* amorphous Rh80Al20 (a-Rh80Al20), static configuration from a melt quench: PBEsol + Kubo-Greenwood (remark: the same calculation in r2SCAN missed its lab check on glasses; one sample is partly crystalline; a learned potential made the glass) residual resistivity 94.5 μΩ cm
* SiCl3CH3(ads) → SiCl2CH3(ads) + Cl(ads) on the Ir(111) surface: harmonic transition-state theory on RPBE//rev-vdW-DF2 (remark: the reactant is unbound in this method, so this means little) log10 of the forward rate constant in s⁻¹ (200 °C) 3.0, log10 of the forward rate constant in s⁻¹ (300 °C) 4.5, log10 of the forward rate constant in s⁻¹ (400 °C) 5.6
* amorphous HfAl2O5, one H2O molecule: rev-vdW-DF2 on r²SCAN+rVV10 geometries (remark: not checked against measurements; a learned potential made the glass; for the intact gas, which may also react with the glass; may be too low, as a cell with no path isn't counted; in some cells counted from a lower form of the glass, or the gas reacts beyond the saddle) barrier to diffusion (highest point of the easiest path through the glass, relative to the lowest site, median over 2 cells) 2.62 eV
* the gas-phase ion-pair formation e⁻ + Hf(NMe2)2(OiPr) → Hf(NMe2)2⁺ + OiPr⁻ + e⁻: PBE0-D3(BJ)//ωB97X-D3(BJ) (remark: not checked against measurements) thermochemical threshold energy at 0 K 8.99 eV
* Si antisite (Ni site, 1.7 Å below the surface) in Ni/Si-terminated NiSi(111), unit cell with b < a < c: BEEF-vdW on rescaled rev-vdW-DF2 geometries (remark: the same calculation in rev-vdW-DF2 missed its lab check on pure metals; metastable, as the impurity lies lower away from the site) substitution energy (Si taken from solid Si, Ni returned to ferromagnetic solid Ni) 1.93 eV, segregation energy (from the like site 4.0 Å deep, negative if this site is favored) -0.36 eV
* an isolated pair of neutral Zn and Pb atoms, lowest electronic state found, classical scattering by the repulsive part of the potential, by centre-of-mass energy: scalar-relativistic Hartree-Fock (remark: not checked against measurements) momentum-transfer cross section (at 100 eV) 4.85 Å², momentum-transfer cross section (at 300 eV) 3.15 Å², momentum-transfer cross section (at 1000 eV) 1.76 Å², momentum-transfer cross section (at 3000 eV) 0.974 Å²
* bare Si(100) p(2×2) surface with tilted dimers, Cl atom (bonded to Si of the surface) of reacted SiH2Cl2 (split into ClH2Si (on Si) and Cl (on Si)), 0.85 nm⁻² coverage: PBEsol ΔSCF on r²SCAN+rVV10 geometries (remark: its lab check passed, but had no case like this; other products may be lower) core-level Cl 2p3/2 binding energy (from the vacuum level of the adsorbate-free surface, calibrated to one measured line) 203.99 eV
* Hg2Pt in P4/mmm, #123, r2SCAN-optimized geometry: DFT-r2SCAN (remark: the lattice has imaginary phonons at 295 K in one or more functionals) product ρλ of resistivity and mean free path (constant mean free path, along a) 12.0 ×10⁻¹⁶ Ω m², product ρλ of resistivity and mean free path (constant mean free path, along c) 17.9 ×10⁻¹⁶ Ω m², product ρλ of resistivity and mean free path (constant mean free path, from the conductivity's mean over directions) 13.5 ×10⁻¹⁶ Ω m²
* gas-phase dissociative ionization e⁻ + SiF4(PMe3) → SiF4 + PMe3⁺ + 2 e⁻: B2GP-PLYP-D3(BJ)//ωB97X-D3(BJ) (remark: not checked against measurements) thermochemical threshold energy at 0 K 7.86 eV
* the reaction MoH2Cp2* → MoHCp2* + H* on Mo(110) precovered with 1.7 (Cp) per nm², 1.75 nm² cell: rev-vdW-DF2 (remark: this method missed its lab check on clean surfaces' barriers; the clean surface's value is doubtful) energy of the transition state less that on the clean surface, both relative to the gas 0.43 eV
* ZrO2 with the monoclinic P21/c structure, Mg acceptors on 3.12% of the cation sublattice, O-site vacancies (1.56%) providing charge compensation, σ = 0, single SQS configuration, Zr31MgO63: r²SCAN+rVV10 mean static permittivity (at fixed strain) 19.2, lowest principal static permittivity (at fixed strain) 16.1, middle principal static permittivity (at fixed strain) 20.1, highest principal static permittivity (at fixed strain) 21.4
* amorphous InGaZnO4 (cooled at 270 K/ps), Ga atom (neighbours O at 1.84, 1.85, 1.86 and 1.93 Å; nearest metal Zn at 2.92 Å; 4.05 Å from the defect) at an O vacancy (charge +1; the missing O was bonded to 1 In and 2 Ga; nearest metals Ga at 1.5 Å, Ga at 1.7 Å, In at 2.4 Å, In at 3.4 Å and In at 3.7 Å): HSE06 on r²SCAN geometries (remark: a learned potential made the glass; this form is never the stable one in HSE06) net s spin on the atom (in its PAW sphere) 0.005 electrons, net p spin on the atom (in its PAW sphere) 0.006 electrons, net d spin on the atom (in its PAW sphere) 0.002 electrons
* GaN(0001) surface with 3/4 of the topmost Ga atoms terminated by NH2 and the remaining 1/4 by NH3, surface N atom (bonded to 4 Ga; 2.6 Å below the surface's top heavy atom; one of 12 alike): r²SCAN ΔSCF on r²SCAN+rVV10 geometries (remark: its lab check passed, but had no case like this; the slab has an unscreened polarization field; the slab's own field lowers the top's lines by roughly 0.2 eV against the substrate's) core-level N 1s binding-energy shift (relative to the substrate's own line) -0.02 eV, initial-state part of the N 1s shift (relative to the substrate's own line) -0.13 eV
* reaction RuCp2(g) + 10 NH3(g) → Ru(s) + 10 HCN(g) + 15 H2(g): ωB97M(2) with measured sublimation enthalpies (remark: the same calculation in ωB97M-V missed its lab check) reaction enthalpy at 298 K 16.94 eV
* Si3≡C• dangling bond near the Al2O3/4H-SiC(0001) interface, 1.0 Å into the 4H-SiC from interface 2, the C face, (000-1), of 4H-SiC against Al2O3, Fermi level at the VBM of 4H-SiC, against H2 molecules: HISS (remark: one site in one model; not checked against measurements) formation energy from the H-passivated site (charge +1) 2.19 eV, formation energy from the H-passivated site (charge 0) 2.04 eV, formation energy from the H-passivated site (charge -1) 3.86 eV
* tetragonal (P42/nmc) phase of HfO2 doped with Mg on 3.12% of cation sites, with 1.56% of the O sites vacant for charge compensation, Hf31MgO63 SQS supercell, one configuration, matched to the polar phase's (111) plane at 0% biaxial strain, own lowest-energy orientation: DFT (LDA) (remark: the same calculation in r2SCAN+rVV10 missed its lab check; the tetragonal cell is distorted, and is tetragonal only on average) energy relative to the polar Pca21 film 42.4 meV per formula unit
* gaseous Hf(NMe2)(OH), name: (dimethylamido)(hydroxo)hafnium: ωB97M-V//ωB97X-D3(BJ) Hf 5d share of the extra electron's orbital in the relaxed anion 88 %, share of the extra electron's orbital in the relaxed anion that lies outside the free atoms' occupied shells 11 %, root-mean-square radius of the extra electron's orbital in the relaxed anion 1.8 Å
* an N dangling bond (backed by two Si) near the interface of Si3N4 on the polar faces of GaN, 5.5 Å into the amorphous Si3N4 from interface 1, the Ga face, (0001), of GaN against Si3N4, total charge 0, reaction: N• + H2 → N-H + H: DFT-r2SCAN (remark: one path at one site in one model; the released atom ends up bonded, not free; the start is hardly a minimum; not checked against measurements) energy of the initial state relative to the neutral dangling bond alone and H2 in the gas 1.10 eV
* gas-phase reaction BCl3(NCMe) → BCl3 + MeCN, NCMe: acetonitrile: PBE0-D3(BJ) B-N distance to the leaving ligand in the reactant 1.577 Å, total Wiberg-Mayer bond order to the leaving ligand 0.71, relaxed force constant of the bond that breaks 182 N/m, Bader charge on the leaving ligand in the reactant 0.02 e, electronic dissociation energy to unrelaxed fragments 142 kJ/mol
* AlN(0001) with 75% of the surface Al atoms bearing NH2 and 25% bearing NH3, reaction N-H* + Ru(cymene)(chd) → N-Ru(cymene)(chd·H)* (Ru(cymene)(chd) = (1,3-cyclohexadiene)(p-cymene)ruthenium), supercell area of 1.00 nm²: HSE06-D3(BJ)//r²SCAN+rVV10 (remark: not checked against measurements; includes a surface proton's move; the polar slab has an unscreened field) reaction energy (from the separated reactants to the adsorbed products, with the surface annealed) 0.48 eV
* gas-phase reaction Ta(NEt)(OiPr)3 → Ta(NEt)(OH)(OiPr)2 + propene: ωB97M-V//PBE0-D3(BJ) (remark: not checked against measurements) reaction enthalpy at 298 K 73.0 kJ/mol, Gibbs energy of reaction at 298 K and 1 bar 17 kJ/mol, Gibbs energy of reaction at 500 K and 1 bar -23 kJ/mol, Gibbs energy of reaction at 700 K and 1 bar -64 kJ/mol
* amorphous InGaZnO_x (In/Ga/Zn molar ratio 4/2/3), O atom (neighbours Ga at 1.85 Å (which has 4 O), Zn at 1.91 Å (4 O), In at 2.14 Å (5 O)), defect-free quenched configuration #3: DFT-r2SCAN (remark: not checked against measurements; a learned potential made the glass) initial-state O 1s binding-energy shift (relative to its element's mean in the defect-free film) -0.29 eV
* rutile SnO2 in P42/mnm, interstitial Ni, with the pure elements as reservoirs: rev-vdW-DF2 with HSE06 band edges (remark: a lower state may be missing; not checked against measurements) formation energy with Fermi level in mid gap 0.17 eV, most stable charge with Fermi level in mid gap 2 e
* CH2CHCHCH2 on the (111) surface of rhodium: rev-vdW-DF2 shortest bond from adsorbate C to surface Rh 2.17 Å, longest C-C bond length within the adsorbate 1.46 Å
* α-quartz SiO2 in P3221, Al on Si's site next to Mg on Si's site, charge -1, C1 symmetry, local vibrational mode: the only one, an asymmetric O-O-Si stretch, in a phonon gap: DFT-r2SCAN (remark: may lie within the host's longitudinal optical band) share of the mode's kinetic energy (on the defect's O) 0.58, share of the mode's kinetic energy (on an O 1.52 Å from the defect's O) 0.21, share of the mode's kinetic energy (on a Si 1.69 Å from the defect's O) 0.16, angle of the motion from the c axis (for the defect's O) 49 degrees
* sinoite (N2OSi2), chlorine-on-nitrogen substitution (Cl_N): DFT-r2SCAN distance from the Cl atom to its nearest neighbour, Si (charge +2) 2.10 Å, displacement of the Cl atom from the lattice site (charge +2) 0.58 Å, distance from the Cl atom to its nearest neighbour, Si (charge 0) 2.08 Å, displacement of the Cl atom from the lattice site (charge 0) 2.12 Å, distance from the Cl atom to its nearest neighbour, Si (charge -1) 2.41 Å, displacement of the Cl atom from the lattice site (charge -1) 2.12 Å
* nitrogen-on-oxygen substitutional defect in amorphous indium-gallium-zinc oxide (In:Ga:Zn molar ratio of 2:1:2), on O site, pre-defect bond distances to Ga/In/In = 1.90/2.04/2.11 Å: HISS (remark: a learned potential made the glass; not checked against measurements, and a related check on crystals missed; a single hole may be bound too weakly; one site in one model) transition level below conduction band (+1/0) 1.16 eV, transition level below conduction band (0/-1) 1.61 eV, transition level above valence band (+1/0) 1.98 eV, transition level above valence band (0/-1) 1.53 eV
* SiO2/Si(001) stack, Si atom (bonded to 4 O at 1.57 to 1.77 Å; 2.5 Å from the defect's centre; 5.3 Å into the amorphous SiO2 from the interface) at a Si dangling bond (backed by three O) (charge +1; 3.4 Å into the amorphous SiO2 from the interface) in a stack: HSE06 ΔSCF (remark: atoms' shifts narrowly missed their lab check; one small model of the interface; the frozen core made Si's shifts 12% too large in test molecules; includes this model's interface dipole) core-level Si 2p binding-energy shift (relative to the mean line inside the Si without the defect) 6.00 eV
* amorphous InZnO_x (In/Zn = 1/1), O atom (bonded to 3 In and 1 Zn; 3.86 Å from the defect) at interstitial H (charge -1; as a hydroxyl; nearest metals Zn at 2.5 Å, Zn at 2.5 Å, Zn at 2.6 Å, In at 2.6 Å and In at 2.6 Å): DFT-r2SCAN (remark: not checked against measurements; a learned potential made the glass; metals trap two of the electrons, and in HSE06 such forms are almost never as stable as charge +1; without the cell's charged background, about 0.2 eV higher per unit of positive charge; with the core hole its sign may differ) initial-state O 1s binding-energy shift (relative to its element's mean in the defect-free film) -0.51 eV, initial-state O 1s binding-energy shift (relative to the same atom without the defect) 0.10 eV
* the gas-phase dissociation RhH(PF3)2 → RhH(PF3) + PF3: r²SCAN-D4//ωB97X-D3(BJ) (remark: not checked against measurements) bond dissociation energy at 0 K 1.69 eV
* fcc Ir(111) / Si-terminated fluorite NiSi2(111) junction, stacking from bottom to top, 13:7 coincidence cell, strain ≤ 1.4%, close-packed rows rotated by 5° from one crystal to the next: RPBE (remark: the same calculation in r2SCAN missed its lab check; an idealized interface) work of adhesion (between the lower Ir and the upper NiSi2) 2.97 J/m²
* monoclinic HfO2 in P21/c, Cr on Hf's site, charge +2, spin 1, about C1 symmetry, nucleus: Hf with 7 O at 2.01 to 2.29 Å, 3.93 Å from the atom with the most spin: PBEsol on HSE06 geometries (remark: hardly checked against measurements for such a metal; a lower, rearranged state exists; not a gapped ground state in this method; the isotropic part lacks core polarization) isotropic ¹⁷⁷Hf hyperfine coupling a -6.80 MHz, axial ¹⁷⁷Hf hyperfine coupling b (A∥ = a + 2b) 0.05 MHz